{"formula": "BiBS₃", "sg": "R-3", "xc": "r2SCAN+rVV10", "net moment [μB/atom]": 0.00}
{"formula": "Hf₂YKTe₂O₁₂", "sg": "P-3", "xc": "r2SCAN", "net moment [μB/atom]": 0.00}